Simulation summary

Task: estimate the rVV10 result for ZnN6 (space group P21/c) (+1.5% uniaxial strain along [010], other dimensions held).
Answer: strain energy per atom 0.325 meV per atom and tension-positive uniaxial stress 0.483 GPa

Task: estimate the rVV10 result for ZrTe (space group P4/nmm) (+2.4% biaxial strain in the (001) plane, other dimensions held).
Answer: strain energy per atom 17.78 meV per atom and half-trace of the in-plane stress tensor (compression negative) 4.336 GPa

Task: estimate the MACE-MPA-0 (machine-learned potential) result for orthorhombic Ag2BaS4Sn (space group I222) (-3.6% axial strain in the [010] direction).
Answer: strain energy per atom 3.102 meV per atom and tension-positive uniaxial stress -1.065 GPa

Q: What does PET-OMAD-S (machine-learned potential) give for tetragonal MgO2Zn (space group P4/mmm) (+1% axial strain in the [110] direction)?
A: The strain energy per atom is 0.556 meV per atom and the tension-positive uniaxial stress is 1.837 GPa.

Q: What does SevenNet-l3i5 (machine-learned potential) give for chalcopyrite MgP2Sn (+2.4% axial strain in the [110] direction)?
A: The strain energy per atom is 3.165 meV per atom and the tension-positive uniaxial stress is 1.661 GPa.

Task: estimate the MACE-MPA-0 (machine-learned potential) result for paramontroseite O2V (-1% (001) biaxial strain).
Answer: strain energy per atom 1.971 meV per atom and half-trace of the in-plane stress tensor (compression negative) -2.753 GPa

Q: What does GGA-PBEsol give for hexagonal AlCuS2 (space group P63/mmc) (+2.4% axial strain in the [11-20] direction)?
A: The strain energy per atom is 2.966 meV per atom and the tension-positive uniaxial stress is 2.219 GPa.

Task: estimate the r²SCAN result for wurtzite AlN (space group P63mc) (-2.4% (10-10) biaxial strain).
Answer: strain energy per atom 16.89 meV per atom and half-trace of the in-plane stress tensor (compression negative) -10.77 GPa